DFT results

Task: estimate the MACE-MPA-0 (machine-learned potential) result for In3NbO7 (space group C2221).
Answer: formation energy from the elements -1.96 eV per atom

Task: estimate the PBEsol result for AgBi (space group Cmcm) (in the unit cell of AgSn).
Answer: density of states within about 0.2 eV of the Fermi energy 0.371 states/eV per atom and average vF 10.61 10⁵ m/s

Q: What does PET-OMAD-S+D3(BJ) (machine-learned potential) give for AlPGeS (space group P3m1) (in the unit cell of AlPSiS)?
A: The elastic stiffness c44 is 26.63 GPa and the Poisson's ratio (Voigt–Reuss–Hill average) is 0.236.

Task: estimate the MACE-MPA-0 (machine-learned potential) result for tetragonal zircon bismuth vanadate (biaxial ε∥ = +0.8%, (100) plane).
Answer: ΔE vs. the undeformed cell 1.514 meV per atom and average in-plane normal stress (+ tensile, − compressive) 2.006 GPa

Task: estimate the PBEsol result for Sc4ZrAg5 (space group P4/mmm).
Answer: density of states within about 0.2 eV of the Fermi energy 0.949 states/eV per atom

Q: What does PET-OMat-S (machine-learned potential) give for CdAu5P (space group P4/mmm)?
A: The bulk elastic modulus is 106 GPa.

Q: What does PBEsol give for LiSiNO (space group Pmmn)?
A: The Debye temperature from elastic constants is 1088 K.

Task: estimate the MACE-MPA-0 (machine-learned potential) result for Mg3Zn4STe6 (space group R3m).
Answer: lowest optical-branch frequency at the BZ center (negative for an imaginary mode) 21.10 cm-1

Q: What does MACE-MPA-0 (machine-learned potential) give for YCoGe2 (space group Cmcm)?
A: The formation energy from the elements is -0.65 eV per atom.

Task: estimate the MACE-MPA-0 (machine-learned potential) result for Hf4AuHgC2 (space group P-6m2).
Answer: elastic stiffness c44 59.38 GPa, Poisson's ratio (Voigt–Reuss–Hill average) 0.298, longitudinal sound velocity vl (polycrystalline) 4.060 km s⁻¹, aggregate shear-wave velocity VS 2.176 km s⁻¹ and Debye temperature from elastic constants 282.1 K

Q: What does LDA give for CaAl2Sb (space group P4/mmm) (remark: doubtful)?
A: The average vF is 7.140 10⁵ m/s.

Task: estimate the r2SCAN result for Ti7W5 (space group Cmmm) (biaxial ε∥ = +3%, (001) plane).
Answer: density of states within about 0.4 eV of the Fermi energy 1.361 states/eV per atom, ΔE vs. the undeformed cell 19.11 meV per atom and average in-plane normal stress (+ tensile, − compressive) 6.452 GPa